DFT results

Calculations on a 3-atom Pd cluster on bare distorted cubic TaN(100) (energetically preferred flat adsorption geometry) with GGA-PBEsol (remark: a soft, vacancy-free slab, unlike the real crystal) yield a shortest Pd-Pd bond length in the cluster of 2.64 Å, a d_min(N_surf) of 2.13 Å, a Σq_Bader over the cluster atoms of -0.94 e, a net Hirshfeld spin moment of the cluster of 0.0 μB and an E_adh, frozen free-cluster reference (positive = bound) of 7.25 eV.